Simulation summary

## monoclinic zirconium(IV) oxide (P2<sub>1</sub>/c), Sc–Nb complex (ScZr–NbZr), charge +1, spin 1/2, about C1 symmetry, nucleus: Nb with 7 O at 1.87 to 2.32 Å, part of the defect, 4.27 Å from the atom with the most spin
PBEsol on HSE06 geometries results
remark: a lower, rearranged state exists
local spin population from Voronoi analysis: -0.001 electrons

## 4H-carborundum, Pd substituting for Si (PdSi), 4H polytype, charge -2, spin 1, on the hexagonal site of Si, about C3v symmetry, nucleus: Pd with 4 C at 2.09 to 2.14 Å, part of the defect and with the most spin
HSE06 results
remark: the ground state is unsure
local spin population from Voronoi analysis: 0.780 electrons
s-projected spin magnetization within the atom's PAW sphere: -0.001 electrons
atomic p spin population ρ<sub>p</sub> (PAW sphere): 0.062 electrons
d-orbital spin population in the atom's PAW sphere: 0.573 electrons
f-orbital spin population in the atom's PAW sphere: 0.001 electrons

## HfO2 (Pca21), F on O's site next to interstitial H, charge -1, spin 1/2, on the O site with 3 Hf at a mean 2.10 Å, about C1 symmetry, nucleus: F with 1 H at 2.09 Å and 4 Hf at 2.09 to 2.67 Å, part of the defect, 2.54 Å from the atom with the most spin
PBEsol on HSE06 geometries results
remark: this charge is never the stable one; the electron may be partly the host's own
local spin population from Voronoi analysis: 0.035 electrons

## ZB indium monophosphide, Mn substituting for In (MnIn), charge -1, spin 5/2, about Td symmetry, nucleus: P with 4 In at 2.56 Å, 10.55 Å from the atom with the most spin, mean of 12 alike
HSE06 results
local spin population from Voronoi analysis: 0.001 electrons

## hexagonal La2O3 (P-3m1), Hf on La's site next to interstitial O, charge +2, spin 1/2, about C1 symmetry, nucleus: Hf with 6 O at 2.05 to 2.27 Å, part of the defect, 3.2 Å from the atom with the most spin
PBEsol on HSE06 geometries results
local spin population from Voronoi analysis: -0.008 electrons

## hafnium zirconate (Pc), Y–Ta complex (YZr–TaHf), polar orthorhombic phase, Hf and Zr in alternate (001) planes, charge +1, spin 1/2, about C1 symmetry, nucleus: Hf with 7 O at 2.09 to 2.26 Å, 2.11 Å from the atom with the most spin
HSE06 results
remark: a lower, rearranged state exists
local spin population from Voronoi analysis: -0.011 electrons
s-projected spin magnetization within the atom's PAW sphere: -0.001 electrons
atomic p spin population ρ<sub>p</sub> (PAW sphere): -0.001 electrons
d-orbital spin population in the atom's PAW sphere: -0.011 electrons

## wurtzite GaN (P63mc), As on N's site next to P on N's site, charge +1, spin 1/2, about C1 symmetry, nucleus: Ga with 2 N at 1.87 Å, 1 P at 2.23 Å and 1 As at 2.30 Å, 2.3 Å from the atom with the most spin
r²SCAN on HSE06 geometries results
local spin population from Voronoi analysis: 0.051 electrons

## β-trisilicon tetranitride (P6<sub>3</sub>/m), Mg–C complex (MgSi–CN), charge 0, spin 1/2, on the N site with 3 Si at a mean 1.73 Å, about C1 symmetry, nucleus: Si with 3 N at 1.71 to 1.73 Å and 1 C at 1.91 Å, 1.91 Å from the atom with the most spin, the lower in isotropic coupling's size of 2 such
r²SCAN on HSE06 geometries results
local spin population from Voronoi analysis: 0.003 electrons

## elemental silicon-I, Mg interstitial defect (Mg<sub>i</sub>), charge +1, spin 1/2, about Td symmetry, nucleus: Si with 4 Si at 2.36 Å, 4.73 Å from the atom with the most spin, mean of 4 alike
DD-PBE0 on HSE06 geometries results
remark: probably depends on the cell's size; sensitive to the k-mesh
local spin population from Voronoi analysis: 0.005 electrons

## alpha-aluminum(III) oxide, Y–Y complex (YAl–YAl), charge +1, spin 1/2, about C1 symmetry, nucleus: Y with 9 O at 2.03 to 2.88 Å, part of the defect, 2.51 Å from the atom with the most spin
DD-PBE0 on HSE06 geometries results
local spin population from Voronoi analysis: -0.005 electrons

## carbon (Fd-3m), Sn–B complex (SnC–BC), charge 0, spin 1/2, about C3v symmetry, nucleus: Sn with 6 C at 1.89 to 2.56 Å and 1 B at 1.94 Å, part of the defect, 1.94 Å from the atom with the most spin
r²SCAN on HSE06 geometries results
local spin population from Voronoi analysis: 0.149 electrons

## zinc blende gallium monoarsenide, Ga–B complex (GaAs–BGa), charge -1, spin 1/2, about Cs symmetry, nucleus: Ga with 1 B at 2.12 Å and 3 Ga at 2.43 to 2.54 Å, part of the defect and with the most spin
PBEsol on HSE06 geometries results
local spin population from Voronoi analysis: 0.177 electrons

## cubic yttrium sesquioxide (Ia-3), vacancy–Al complex (VO–AlY), charge +1, spin 1/2, on the Y site with 6 O at a mean 2.28 Å, about C1 symmetry, nucleus: Y with 5 O at 2.20 to 2.39 Å, 4.04 Å from the atom with the most spin
HSE06 results
local spin population from Voronoi analysis: 0.194 electrons
s-projected spin magnetization within the atom's PAW sphere: 0.013 electrons
atomic p spin population ρ<sub>p</sub> (PAW sphere): 0.038 electrons
d-orbital spin population in the atom's PAW sphere: 0.045 electrons
f-orbital spin population in the atom's PAW sphere: 0.003 electrons

## zinc blende SiGe, Ni substituting for Si (NiSi), an ordered alloy, charge -1, spin 1/2, about Cs symmetry, nucleus: Ge with 1 Ni at 2.35 Å and 3 Si at 2.39 to 2.44 Å, 2.35 Å from the atom with the most spin, mean of 2 alike
r²SCAN on HSE06 geometries results
remark: not the lowest state that a search found; not HSE06's ground state
local spin population from Voronoi analysis: 0.081 electrons

## α-germanium, substitutional Cd (CdGe), at the measured lattice, charge 0, spin 1, about C3v symmetry, nucleus: Ge with 4 Ge at 2.41 to 2.45 Å, 2.41 Å from the atom with the most spin, mean of 3 alike
PBEsol on HSE06 geometries results
remark: probably depends on the cell's size; sensitive to the k-mesh
local spin population from Voronoi analysis: 0.012 electrons

## hafnium(IV) silicate (I4<sub>1</sub>/amd), Ti–P complex (TiHf–PSi), charge -3, spin 1, about C1 symmetry, nucleus: Ti with 7 O at 2.10 to 2.44 Å, part of the defect and with the most spin
r²SCAN on HSE06 geometries results
local spin population from Voronoi analysis: 1.677 electrons